{"formula": "ZnMgTe2", "sg": "Pna2_1", "xc": "r2SCAN+rVV10", "elastic constant (C44) [GPa]": 14.9, "elastic constant (C55) [GPa]": 14.1, "elastic constant (C66) [GPa]": 17.1}